Q: What does r2SCAN+rVV10 give for SnIrS4 [P-1]?
A: The density is 5.83 g/cm³, the energy above competing phases is 85 meV/atom and the cohesive energy is 4.34 eV/atom.

Q: What does rev-vdW-DF2 give for SnGeS3 [Pnma]?
A: The density is 4.18 g/cm³ and the energy above competing phases is 47 meV/atom.
Experimentally, SnGeS3 (monoclinic, P21/c) has a density of 3.879 g/cm³ (calculated from X-ray cell).

Task: estimate the r²SCAN result for Ta2Co3Ni [R-3m].
Answer: density 12.89 g/cm³, energy above competing phases 64 meV/atom, cohesive energy 5.93 eV/atom and states at Fermi level 0.90 per eV per atom

Task: estimate the r²SCAN result for Ba2O(O2) [P4/nmm].
Answer: density 5.79 g/cm³, energy above competing phases 6 meV/atom and cohesive energy 4.87 eV/atom

Q: What does r²SCAN give for LaTiVN4 [P21/c]?
A: The density is 4.90 g/cm³ and the cohesive energy is 6.12 eV/atom.

Task: estimate the r2SCAN+rVV10 result for GaGeBi2 [P6_3/mmc].
Answer: density 8.47 g/cm³, energy above competing phases 198 meV/atom, cohesive energy 2.85 eV/atom and states at Fermi level 0.29 per eV per atom

Task: estimate the r2SCAN+rVV10 result for Ga2TeF4 [P2_1/c].
Answer: density 4.74 g/cm³, energy above competing phases 65 meV/atom and cohesive energy 4.00 eV/atom

Task: estimate the r²SCAN result for ZrMo2O5 [P-1].
Answer: density 6.36 g/cm³, energy above competing phases 123 meV/atom, cohesive energy 6.36 eV/atom and states at Fermi level 0.14 per eV per atom

Task: estimate the r²SCAN result for V2PtSnSb2 [Cmcm].
Answer: density 8.67 g/cm³, energy above competing phases 165 meV/atom, cohesive energy 4.12 eV/atom and states at Fermi level 0.55 per eV per atom

Task: estimate the r²SCAN result for Mn5Be3Si7 [Fmm2].
Answer: density 5.29 g/cm³, energy above competing phases 40 meV/atom, cohesive energy 4.25 eV/atom and states at Fermi level 0.22 per eV per atom

Q: What does r2SCAN+rVV10 give for GaTe3Cl4 [P1]?
A: The density is 3.82 g/cm³, the energy above competing phases is 13 meV/atom and the cohesive energy is 2.80 eV/atom.

Task: estimate the r2SCAN+rVV10 result for Hf2VN4 [P6_3/mmc].
Answer: density 9.56 g/cm³, energy above competing phases 77 meV/atom, cohesive energy 6.99 eV/atom and states at Fermi level 0.48 per eV per atom

Q: What does r2SCAN+U give for Zn2V4O9 [P-1]?
A: The density is 5.26 g/cm³ and the energy above competing phases is 59 meV/atom.

Task: estimate the r2SCAN+rVV10 result for BiScSe3 [P21/m].
Answer: density 5.78 g/cm³, energy above competing phases 50 meV/atom and cohesive energy 4.13 eV/atom

Q: What does r²SCAN give for Mn4IrTe5 [P63/mmc]?
A: The density is 7.46 g/cm³, the energy above competing phases is 149 meV/atom, the cohesive energy is 3.54 eV/atom and the states at Fermi level is 0.49 per eV per atom.

Task: estimate the r²SCAN result for Y2Ti2Si3 [Pnma] (no spin).
Answer: density 4.45 g/cm³, cohesive energy 5.31 eV/atom and states at Fermi level 0.854 per eV per atom